DFT results

Q: What does GGA-PBE give for In2AsSb in P-4m2?
A: The atomic volume is 33 Å3/atom.

Q: What does MS2 give for 4H-silver in #194?
A: The calculated VBM–CBM gap is 0.0 eV.
In the lab, Ag (Fm-3m) shows a band gap of 0 eV (a metal, no gap).

Task: estimate the SevenNet-0 (machine-learned potential) result for MnAlSi in #129.
Answer: ΔH_f -0.4 eV per atom

Task: estimate the GGA-PBE result for NiPdAgSn in #123 (2/2 superlattice) (remark: doubtful: it includes the strain energy of another functional's geometry).
Answer: ΔH_f -0.2 eV per atom